Calculated properties

At the r²SCAN+rVV10 level, a polar o-phase (Pca21) HfO₂ (100) film with 6 layers of metal ions and vacuum on both sides (polar along c, 1×2 lateral cell, bare faces, Al–F co-doping (1 Al for Hf, 1 F for O) per 51 Å², at the outermost cation layer) (remark: not checked against measurements) shows an average bond-vector change from doping in cation layer 1, counting from the doped side of 0.35 Å, an average bond-vector change from doping in cation layer 2, counting from the doped side of 0.17 Å, an average bond-vector change from doping in cation layer 3, counting from the doped side of 0.06 Å, an average bond-vector change from doping in cation layer 4, counting from the doped side of 0.03 Å, an average bond-vector change from doping in cation layer 5, counting from the doped side of 0.02 Å and an average bond-vector change from doping in cation layer 6, counting from the doped side of 0.01 Å.

At the HSE06 on r²SCAN geometries level, substitutional Sc on the Si site at a pure-edge threading dislocation (b = a) in CSi [P6₃mc, No. 186] (4H crystal, dislocation running along [0001], b = 1/3⟨11-20⟩, plane of glide (11̄00), energetically preferred core of those found, line coverage of one defect per 10.1 Å) (remark: the same calculation in r2SCAN missed its lab check in Si; may not be converged with the cell's size; a better reconstructed core would probably bind less) shows a defect–dislocation interaction energy at defect charge q = -1, with attraction counted as positive of 4.11 eV and a defect–dislocation interaction energy at defect charge q = 0, with attraction counted as positive of 4.68 eV.

According to rev-vdW-DF2//r²SCAN+rVV10, the reaction O-GaEt2* + O3 → O-GaEt(OOOEt)* (oxidant's insertion; following O-H* + GaEt3 → O-GaEt2* + C2H6; the grafted Ga is bonded to one O and one OH of the surface) on α-cristobalite SiO2(101) with 4.9 single silanols per nm² (1.63 nm² cell) (remark: not checked against measurements) has an overall reaction energy, from the separated reactants to the product of -2.96 eV and a ΔE_rxn from the separated reactants to the product, at the most favourable site found of -3.11 eV.

According to r²SCAN, As on O's site in rutile SnO2 [P42/mnm] (charge +5, As relaxed off the site, like an interstitial beside a vacancy) (remark: its structure depends on the supercell's size) has a minimum principal value of the onsite force-constant tensor Φ_ii of the arsenic atom of 17.9 eV/Å², an As self-force constant in the principal direction of intermediate stiffness of 26.4 eV/Å² and an As self-force constant along the stiffest principal axis of 30.0 eV/Å².

According to r²SCAN, the nitrogen–tantalum complex (N_{O}–Ta_{Hf}) in monoclinic HfO₂ [P2₁/c, No. 14] (4-fold Hf-coordinated O site, mean distance 2.20 Å, total magnetic moment 1 μB for q = +1 and 0 μB for q = 0, metastable configuration for q = +1) (remark: one charge is never the lowest (negative U); the host also self-traps holes; from an extrapolated curve; such barriers missed their lab check, and real ones can be far lower) has a classical barrier to hole trapping by the defect in charge state 0, from configuration-coordinate curves of 0.06 eV and a hole capture barrier from Marcus theory (initial charge state 0) of 0.07 eV.

At the DD-r²SCAN level, the gold–gallium complex (Au_{Si}–Ga_{Si}) in Si (charge-state-specific ground-state geometry) (remark: the spin is unsure) shows a lowest principal value of the force dipole tensor at defect charge q = 0 (positive when it dilates the crystal) of -2.1 eV, a middle principal value of the elastic dipole tensor P_ij at q = 0 (positive = expands the crystal) of 7.2 eV and a largest principal value of the elastic dipole tensor in charge state 0 (positive for lattice expansion) of 7.2 eV.

At the RPBE//rev-vdW-DF2 level, the reaction Al(N(CH3)2)3* → Al(N(CH3)2)2* + N(CH3)2* on Al/Ni-terminated NiAl(110) precovered with 4.3 N(CH3)2 per nm² (surface cell area 1.64 nm²) (remark: the barrier may be far too high, as the path may not begin at the reactant's lowest pose; the saddle has no imaginary mode on a rigid slab; the layer rearranges into a higher form than its reference, and a lower one may exist; the search may have missed a lower arrangement of the layer; it binds differently on the clean surface) shows a ΔE_TS relative to the clean surface (gas-phase reference for both) of 6.03 eV.

According to r²SCAN+rVV10, a Cl atom (bonded to Si of the surface; one of 2 alike) of reacted Si2Cl6 (split into Cl4Si2 (on N and Si) and 2 × Cl (on Si)) on bare β-Si₃N₄ (0001) surface (surface coverage 0.67 nm⁻²) (remark: the surface is metastable, as it has a lower form; other products may be lower) has an adsorbate–surface Cl–Si bond length of 2.02 Å and a height relative to the topmost heavy atom of the surface before adsorption of 1.6 Å.

According to r²SCAN with HSE06 band edges, Be on Zn's site in zinc-blende ZnS [F-43m] (in the growth that favours it most, with chemical potentials relative to the elements of -0.47 eV for Be and 0 eV for Zn) (remark: not checked against measurements) has an energy of formation for net charge +2 with the electron chemical potential at the VBM of 1.08 eV, an energy of formation for net charge 0 with the electron chemical potential at the VBM of 0.21 eV and a formation energy for E_F in the middle of the band gap of 0.21 eV.

According to r²SCAN+rVV10, a Ti atom (in C9H21O3Ti; bonded to 3 O, and to O of the surface) of the adsorbed product of the step O-H* + Ti(OiPr)4 → O-Ti(OiPr)3* + iPrOH on hydroxylated wurtzite ZnO(10-10), with 3.0 terminal OH, 3.0 bridging OH and 3.0 H2O per nm² (coverage 0.75 per nm²) (remark: the product may have lower forms) has a shortest Ti-O bond distance of 1.81 Å, a Ti-O bond length (max) of 1.88 Å, an adsorbate–surface Ti–O bond length of 1.71 Å and a height relative to the topmost heavy atom of the surface before adsorption of 1.6 Å.

According to harmonic transition-state theory on optB88-vdW//rev-vdW-DF2, the reaction of 1,3-cyclohexadiene (chd*) to cyclo[CH₂CHCHCHCHCH]* + H* on O-covered Mo(110) with 10.7 O per nm² (1.12 nm² cell, chd: 1,3-cyclohexadiene) (remark: the same calculation in rev-vdW-DF2 missed its lab check on clean surfaces' barriers; the layer rearranges into a higher form than its reference, and a lower one may exist; the layer has a lower arrangement that the search missed; may be too fast, as any rise to the separated fragments isn't counted) has a log₁₀ of the forward rate constant k_f (s⁻¹) at 200 °C of 9.6, a log₁₀ of the forward rate constant k_f (s⁻¹) at 300 °C of 10.1 and a log₁₀ of the forward rate constant k_f (s⁻¹) at 400 °C of 10.5.

According to r²SCAN+rVV10, the short-circuited Cr(110)/Pca2_1-Hf₀.₅Zr₀.₅O₂(001)/Cr(110) heterostructure (MFM stack with abrupt interfaces, single-domain ordered-alloy FE of 8 cation layers, BCC chromium strained to the FE lattice, P counted from nonpolar cubic fluorite) (remark: not checked against measurements; the electrode is strained by up to 5.4%) has an internal electric field along the film normal (positive along the polarization) of 1.7 MV/cm.

At the PBE0-D3(BJ)/SMD//B3LYP-D4 level, Ge-Ge bond oxidation by aqueous peracetic acid (Ge cluster model Ge(OH)F₂-GeH₃) (1 M etchant, +3 explicit H2O, multi-step oxidation) (remark: this method missed its lab check; no saddle was found, so a constrained structure stands in for it) shows a relative Gibbs free energy of TS1 (Ge-O bond making, Ge-Ge bond breaking, 25 °C, separated reactants = 0) of 38.4 kJ/mol.

At the HSE06 on r²SCAN geometries level, a Zn atom (bonded to 5 O; to 6 O without the defect; 2.33 Å from the defect) at an O vacancy (charge 0; the missing O was bonded to 4 Zn; nearest metals Zn at 1.4 Å, Zn at 1.6 Å, Zn at 1.7 Å, Zn at 2.3 Å and Zn at 3.1 Å) in amorphous ternary oxide containing indium and zinc in a mole ratio of 1 to 2 (remark: such values missed their lab check; a learned potential made the glass; the sign means little, as η is near 1) shows a zinc-67 quadrupolar coupling C_Q of -15.6 MHz.

According to HSE06 on r²SCAN+rVV10 geometries, a bilayer heterojunction with a PtSe₂ top layer and a polar CuGaP₂Se₆ bottom layer (PtSe₂ on the polar layer's Cu-free face, √3×√3 on 1×1 cells twisted by 30°, polar layer strained to fit with its dipole pointing away from the interface) (remark: not checked against measurements) has a valence-band maximum (VBM) referenced to the upper vacuum level, at the zone-folded Γ point of the supercell of -6.112 eV, a fraction of the VBM probability density in layer 1 from the bottom of 0.00 %, a fraction of the VBM probability density in layer 2 from the bottom of 100 %, an E_CBM − E_vac (top-side vacuum, Γ of the supercell BZ) of -4.744 eV, a proportion of the conduction-band-edge state localised in layer 1 from the bottom of 97 % and a proportion of the conduction-band-edge state localised in layer 2 from the bottom of 3 %.

According to r²SCAN+rVV10, the reaction CH2* → CH* + H* (decomposition of an adsorbed fragment; the group's H moves to a surface Ge atom that is two bonds from its site) bridging the two atoms of one dimer (Ge and Ge) on Ge(001)-(2×1) with no spectator adsorbates around the reaction site (2.56 nm² surface cell) (remark: other bonds change too; the surface rearranged as it relaxed) has a transition-state interatomic distance of the H–Ge bond made in the reaction of 1.65 Å, a TS bond length of the C–H bond that is cleaved of 2.06 Å and a lower bound on the imaginary vibrational wavenumber of the transition state of 772 1/cm.

At the r²SCAN with HSE06 band edges level, a sulfur-for-oxygen substitution (S_{O}) in α-Ga₂O₃ (remark: an unsure finite-size correction; such peaks were too low in GaN) shows a peak photon energy emitted if electron capture by the +5 charge state is radiative of 1.94 eV.

According to PW6B95-D3(BJ)//ωB97X-D3(BJ), the gas-phase oxidative addition TaHCp2 + PH3 → TaH2(PH2)Cp2 (remark: the same calculation in ωB97M-V missed its lab check on transition metals' reaction enthalpies; strong spin-orbit coupling is left out) has an enthalpy of reaction at 298 K of -146.5 kJ/mol.

At the rev-vdW-DF2 level, the band of the antisymmetric N-C stretch of CH3 bonded to N (one mode per cell) at the reacting site after the step SiMe3(NMe2) → SiMe3* + NMe2* on clean GaN(101̄0) (cell area 1.0 nm²) (remark: the product may have lower forms) shows a mean bond distance of the stretching bonds of 1.451 Å.

At the ωB97X-D3(BJ) level, gaseous AlCl2(hmds) (name: (bis(trimethylsilyl)amido)dichloroaluminium) shows a Hirshfeld charge of the aluminum atom of 0.51 e, a Hirshfeld net atomic charge on each chlorine of -0.21 e and a Hirshfeld charge on the bis(trimethylsilyl)amido ligand of -0.09 e.

According to r²SCAN on r²SCAN+rVV10 geometries, a C atom (bonded to H and 2 C, and to Ru of the surface; one of 4 alike) of intact adsorbed RuCp2 on uncovered (0001) face of ruthenium (surface coverage 0.99 nm⁻²) (remark: partly dissociated, with a bond stretched by over 18%) has a Q_Bader of C (ground state) of -0.15 e, a final-state Bader charge of C, including the core-hole charge of -1.17 e, an adsorbate's uptake of Bader electrons in response to core ionisation (overstates the charge transfer) of 0.89 and a difference between the highest and lowest initial-state C 1s shifts of like atoms of 0.08 eV.

At the HSE level, the silicon–strontium complex (Si_{Zr}–Sr_{Zr}) in monoclinic O₂Zr [P2₁/c, No. 14] (charge -1, spin 1/2, about C1 symmetry, nucleus: Zr with 7 O at 2.07 to 2.28 Å, 2.17 Å from the atom with the most spin) (remark: this charge is never the stable one; the sign means little, as η is near 1) shows an e²qQ/h (⁹¹Zr) of 12.1 MHz and an EFG asymmetry (V_xx − V_yy)/V_zz of 0.92.

At the r²SCAN-D4/SMD//B3LYP-D4 level, the oxidation of SiF₃–Ge(GeH₃)₃ (SiGe model cluster) at the Si–Ge bond by CH3COOOH(aq) (1 M etchant, +3 explicit H2O, multi-step oxidation) (remark: this method missed its lab check; ωB97M-V's barriers for Ge and SiGe are far above those from measured etch rates) shows an activation free energy at 25 °C (largest rise from the reactants or any earlier minimum) of 43.0 kJ/mol and a log10 k (Eyring, per bond, k in s⁻¹, 25 °C, 1 M etchant) of 5.3.

At the ωB97M-V//ωB97X-D3(BJ) level, the pre-reactive complex for gas-phase ligand exchange between Ru(CH₃)F₄ and Al(CH₃)₃ to form Ru(CH₃)₂F₃ and Al(CH₃)₂F (multiplicity = 4) (remark: not checked against measurements) shows a relative enthalpy at 298 K (vs. separated reactants) of -119.9 kJ/mol.

At the r²SCAN level, Si₃Ge in the P-4m2 structure with 12.5% Pb occupancy of the Ge sublattice (1.5×10²¹ cm⁻³) (ordered alloy, periodic dopants in charge state q = 0, undoped lattice parameters from r2SCAN, w/o SOC) (remark: not checked against measurements) shows a number of free carriers each dopant contributes to the host bands of 0.00.

According to PBE0-D3(BJ)/SMD//B3LYP-D4, water attack on the Si-H bond of the SiH(GeH₃)₂-H cluster (model for SiGe), aided by NH₃, in aqueous solution (with 3 extra explicit water molecules and 1 M etchant, via an associative route) (remark: this method missed its lab check) has a ΔG_RC relative to isolated reactants (T = 25 °C) of 27.4 kJ/mol, a ΔG‡(TS1) vs. separated reactants (Si–O formation + H transfer, 25 °C) of 75.6 kJ/mol, a Gibbs free energy of the first intermediate (adduct) relative to the separated reactants at 25 °C of 60.3 kJ/mol, a G_rel of intermediate 2 after bond scission and attachment of a new group to the center (25 °C, reference: separated reactants) of 91.3 kJ/mol and a Gibbs free energy change from the separated reactants to the product complex at 25 °C of -28.8 kJ/mol.

At the optB86b-vdW level, a parallel bilayer of CdI2-type ZnI2 in AbC AbC stacking (sites lettered from the bottom, anions in capitals) (remark: not checked against measurements; sensitive to the choice of valence shells) shows a d_int (distance between the layers' facing atomic planes) of 3.494 Å.

According to HSE06 on r²SCAN geometries, an O atom (bonded to 1 In and 2 Ga at 1.82 to 2.52 Å) in amorphous ternary oxide containing indium and gallium in a mole ratio of 1 to 2 (non-defective cell, melt-quench realization 7) (remark: such values missed their lab check; a learned potential made the glass) has a nuclear quadrupole coupling constant C_Q of ¹⁷O of -4.74 MHz.

At the HSE06 ΔSCF on r²SCAN geometries level, the O atom (of those within 4 Å) whose 1s level changes most at interstitial H (charge -1) in a-InGaZnO (In:Ga:Zn = 2:3:1) (remark: not checked against measurements; a learned potential made the glass; without the cell's charged background, about 0.2 eV higher per unit of positive charge; some sites aren't minima in HSE06; some sites include a lasting rearrangement of the glass; most sites probably have a lower form) shows an average O 1s binding energy shift of 32 sites with respect to the O average in the defect-free film of -0.34 eV, an O 1s chemical shift with respect to the average O 1s binding energy in the defect-free film, lowest of 32 sites of -1.24 eV, an E_b(O 1s, highest of 32 sites) − E_b(O 1s, defect-free film mean) of 0.58 eV, a relative O 1s binding energy (O mean in the defect-free film set to zero), mean across the 4 sites with 2 In + 1 Ga coordination of -0.44 eV, a relative O 1s binding energy (O mean in the defect-free film set to zero), mean across the 3 sites with 3 In + 1 Ga coordination of -0.32 eV and a relative O 1s binding energy (O mean in the defect-free film set to zero), mean across the 11 sites with 1 In + 2 Ga coordination of -0.30 eV.

At the HSE06 on r²SCAN geometries level, a Zn atom (bonded to 4 O; 3.55 Å from the defect) at an O vacancy holding one H (charge +1; as H on metal; the missing O was bonded to 4 Zn; nearest metals Zn at 1.8 Å, Zn at 2.1 Å, Zn at 2.7 Å, Zn at 2.8 Å and Ga at 3.5 Å) in a-InGaZnO (In:Ga:Zn = 1:3:6) (remark: such values missed their lab check; a learned potential made the glass) shows a zinc-67 quadrupolar coupling C_Q of 17.8 MHz.

According to HSE, the germanium–hydrogen complex (Ge_{La}–Hᵢ) in A-type La₂O₃ (charge +1, spin 1/2, about Cs symmetry, nucleus: La with 7 O at 2.34 to 2.66 Å, 3.45 Å from the atom with the most spin) (remark: this charge is never the stable one; the isotropic part lacks core polarization) has a principal ¹³⁹La hyperfine coupling of smallest magnitude of 14.2 MHz, a lanthanum-139 principal hyperfine constant A_2 (second largest in magnitude) of 14.6 MHz and a largest-magnitude principal value of the ¹³⁹La hyperfine tensor of 15.9 MHz.

According to TASK on r²SCAN geometries, CdTe (F-43m) at a substitutional Cu doping level of 4.5×10²⁰ cm⁻³ (Cd-site dopant fraction x = 3.12%) (ordered doping with neutral centers, lattice parameters constrained to undoped r2SCAN+rVV10 values, excluding spin-orbit coupling) (remark: not checked against measurements) has a Fermi level depth below the valence band maximum (undoped host, rigid-band approximation, same hole concentration) of 0.127 eV and an electronic density of states at E_F from the undoped band structure, held rigid with the same number of valence band holes of 5.4e+21 per eV per cm³.